First-principles data

crystal, symmetry, case, method, result, measured
Ba3LaAlGeO8, No. 7, -, DFT (r2SCAN), density 5.71 g/cm³; energy above competing phases 21 meV/atom; cohesive energy 5.92 eV/atom, -
In3Te4, R-3m, -, rev-vdW-DF2, calculated band gap 0.00 eV, -
Mn3Co3Ge2P, No. 189, -, DFT (PBEsol), phonon-limited resistivity at 300 K along the best direction 37.67 μΩ cm; mean spin polarisation of a current that phonons alone scatter 75 %; size of the mean spin polarisation of a current that phonons alone scatter 75 %; largest spin polarisation along any direction of a current that phonons alone scatter 89 %, -
TiIrBi, F-43m, -, DFT (r2SCAN), volume 20.5 Å³ per atom, -
YAl3(BO3)3(OH)3, No. 146, -, r2SCAN+rVV10, energy of formation -2.70 eV per atom, -
Ga2Se5, C2, "temperature: 900, bands: hse06, carriers: holes, doping: 19", r2SCAN's bands fitted to HSE06's (with spin-orbit coupling), "band gap of the bands used, in HSE06 with spin-orbit coupling 2.29 eV", -
CoNi3Be4, Im-3m, -, DFT (r2SCAN), density 6.56 g/cm³; cohesive energy 4.65 eV/atom; states at Fermi level 0.147 per eV per atom, -
CdIn7Ga2ON9, No. 1, -, DFT (r2SCAN), net moment 0.00 μB per atom, -
CdZnSb3As, No. 76, -, r2SCANh, volume 31.1 Å³ per atom, -
BaMn2VO4(AsO4), No. 146, -, hybrid DFT (HSE06), "highest vibration at Γ, without the longitudinal shift, in HSE06 968 cm⁻¹; strength of the strongest infrared line in HSE06 3555 km/mol per formula unit; strength per volume of all the infrared lines in HSE06 47.63 km/mol per Å³; share of the strongest infrared line in the strength of all, in HSE06 42 %; frequency of the strongest infrared line in HSE06 741 cm⁻¹", -
Zn4Si, No. 164, -, DFT (r2SCAN), volume 14.6 Å³ per atom, -
La2Ac4O6Te3(133), No. 69, -, r2SCAN+rVV10, surface energy 0.82 J/m², -
Cs2Sn5Si3B16N16F24, No. 1, -, hybrid DFT (HSE06), energy of formation -2.09 eV per atom, -
NiZn2Ga, No. 194, -, DFT (r2SCAN), calculated band gap 0.00 eV, -
Al2Si2O7, Pmn21, -, hybrid DFT (HSE06), energy of formation -2.96 eV per atom, Al2Si2O7 (metakaolinite): formation enthalpy -792.7 kcal/mol (298 K)
K5Li2Te2, No. 129, -, DFT (r2SCAN), energy of formation -0.83 eV per atom, -